| compound | system | theory | mean Y–O bond distance [Å] | mean Y–N bond distance [Å] | shortest intermolecular F···C distance [Å] | nearest H–H distance between neighbouring molecules [Å] | shortest intermolecular F···H distance [Å] |
|---|---|---|---|---|---|---|---|
| solid Y(C10H10F7O2)3(bipy) (C10H10F7O2 has SMILES CC(C)(C)C(=O)C=C([O-])C(F)(F)C(F)(F)C(F)(F)F) | molecular crystal, space group P21/c, 4 formula units per primitive cell, hypothetical packing copied from the Dy analogue | rev-vdW-DF2 | 2.320 | 2.530 | 2.99 | 2.17 | 2.46 |